Simulation summary

crystal & system & method & remark & result \\
\hline
Ga-Zn-O in the amorphous phase (Ga:Zn at. ratio 5:1) & O atom (bonded to 2 Ga and 1 Zn; 2.93 Å from the defect) (the lower in coupling of 2 such) at an O vacancy with one H 2.4 Å away (charge -1; as H on metal; the missing O was bonded to 3 Ga; the metals nearest to the vacant site are Ga at 1.5 Å, Ga at 1.7 Å, Ga at 2.1 Å, Ga at 3.1 Å and Zn at 3.4 Å) & LAK on r2SCAN geometries & such values missed their lab check; a learned potential made the glass; metals trap two of the electrons & nuclear quadrupole coupling constant C_Q of ¹⁷O 4.28 MHz \\
a-InGaZnO (In:Ga:Zn = 3:1:2) & O atom (bonded to 3 In and 1 Zn; 3.29 Å from the defect) at interstitial H (charge +1; as a hydroxyl; nearest metals Zn at 2.5 Å, In at 2.5 Å, In at 2.8 Å, In at 2.9 Å and Ga at 2.9 Å) & LAK on r2SCAN geometries & such values missed their lab check; a learned potential made the glass & nuclear quadrupole coupling constant C_Q of ¹⁷O -3.24 MHz \\
H2O adsorbed on Si-terminated PtSi(011) (axes b < a < c) precovered with 15.8 Si per nm² & 1.58 nm² cell & r2SCAN+rVV10//rev-vdW-DF2 & the same calculation in rev-vdW-DF2 missed its lab check on clean surfaces; the surface itself rearranges; the search may have missed a lower arrangement of the layer & adsorption energy E$_{ads}$ (negative = bound) -0.30 eV; change in adsorption energy relative to the clean surface (positive = weaker binding) 0.41 eV \\
N_Si near the SiO$_{2}$/Si(001) interface & 2.9 Å into the Si from interface 2, at a site bonded to 4 Si & HSE & one site in one model; this method missed its lab check & defect level (+1/0) above E$_{V}$ of silicon 0.14 eV; (+1/0) charge transition level below the CBM of Si 0.99 eV; +1/0 trap level above the valence band edge of amorphous SiO$_{2}$ 3.99 eV; thermodynamic transition level (+1/0), energy below the conduction band minimum of amorphous SiO$_{2}$ 3.48 eV; defect level (0/-1) above E$_{V}$ of silicon 0.87 eV; (0/-1) charge transition level below the CBM of Si 0.26 eV \\
wurtzite gallium nitride & nitrogen-iron pair ($\mathrm{N_{i}}$–$\mathrm{Fe_{Ga}}$), total magnetic moment 4 μB for q = 0 and 3 μB for q = -1 & DD-r2SCAN + one-dimensional multiphonon theory with HSE06 coupling & such values missed their lab check badly, and real capture can be far faster & electron capture cross-section σ$_{n}$ at 300 K via direct multiphonon emission, defect charge q = 0 before capture 6.8e-17 cm² \\
α-cristobalite SiO2(101) with 4.9 single silanols per nm² & band of the bend of OH bonded to Hf (mixed with the motion of the slab's own bonds; torsion of OH bonded to Si; one mode per cell) at the reacting site before the step Hf-O-H* + ZnEt2 → Hf-O-ZnEt* + C2H6 (earlier: HfCl4 binds at O-H and loses Cl as HCl, then H2O replaces the grafted group's Cl with OH, releasing HCl (three times)), 1.6 nm² cell & GGA-PBEsol & not checked against measurements; less sure, as it couples to atoms that were held & surface-normal component of the infrared intensity per cell 0.7 km/mol \\
first transition state in the aqueous oxidation of the Si-H bond of Si-H on the dimer of a nine-atom cage cut from Si(100) and capped with H (a cluster model of silicon) by H2O2 with F⁻ & 3 further explicit waters, etchant at 1 mol/L, its parts already together, multistep oxidation; at this point: Si-O forms and 2 H transfers & ωB97M-V/SMD//B3LYP-D4 & - & Si-H Wiberg bond order (bond to the leaving group) 0.93; central Si atomic charge (IAO) 0.19 e; leaving-hydrogen IAO charge -0.11 e; Wiberg index for the partially formed Si-O bond 0.14 \\
sinoite (disilicon dinitride oxide) & nitrogen-boron pair ($\mathrm{N_{O}}$–$\mathrm{B_{Si}}$), charge state 0, total spin 1, approximate point group C1 & r2SCAN on HSE06 geometries & such values missed their lab check; not corrected for spin contamination & spin-spin dipolar zero-field splitting parameter D 39764 MHz; magnitude of the spin-spin contribution to the fine-structure parameter E 259 MHz \\
molybdenum interstitial embedded in the layer of an unsupported 2H-WS$_{2}$ monolayer & - & HSE & the same atoms are lower as another defect; such sites, shapes and spins missed their lab check & spin magnetic moment per supercell, charge state +1 1 μ_B; distance from Mo to the nearest W atom, charge state q = +1 2.19 Å; atomic charge of Mo by Bader partitioning, total charge +1 0.93 e; spin magnetic moment per supercell, charge state 0 0.0 μ_B; distance from Mo to the nearest W atom, charge state q = 0 2.20 Å; atomic charge of Mo by Bader partitioning, total charge 0 0.95 e \\
Ti(CH$_{3}$)Cl$_{3}$(ads) → Ti(CH$_{2}$)Cl$_{3}$(ads) + H(ads) on Al-terminated Al$_{3}$Ti(110) at an H precoverage of 17.1 nm⁻² & surface cell area 1.4 nm² & rev-vdW-DF2 & this method missed its lab check on clean surfaces' barriers; the search may have missed a lower arrangement of the layer; a lower path may have been missed; any barrier to entering the layer is left out & transition-state level on the energy profile, with the gas-phase reactant as zero 0.17 eV \\
Fe-decorated Mo(110)–bcc Ta(110) coincidence interface & Γ = 1/0.63 atoms/nm², 9:8 interface supercell, twisted by 19.5°, Ta lattice strained 1.1% and 1.1% & RPBE & the same calculation in r2SCAN missed its lab check; an idealized interface, with no sites tried inside the Ta; an atom of the conductor has entered the other material & ΔW$_{sep}$ per solute atom (Rice-Wang), solute on the Ta fracture surface, negative for embrittlement -0.35 eV \\
interstitial C near the interface of SiO2 on the polar faces of 4H-SiC (model 3) & 1.9 Å into the 4H-SiC from interface 1, the Si face, (0001), of 4H-SiC against SiO2, bonded to 1 C + 2 Si at charge +2, bonded to 4 Si at charge -2 & HSE & one site in one model; the defect moves or rebonds away from this site; its depth differs with its charge & net spin polarization N↑ − N↓ in charge state -1 1 μ_B; C–Si bond length, the shortest bond of the C atom, in charge state -1 1.854 Å; IAO-based partial atomic charge on C at total charge -1 -1.06 e; largest Hirshfeld-projected spin on any one atom, an C atom, charge state -1 0.47 μ_B \\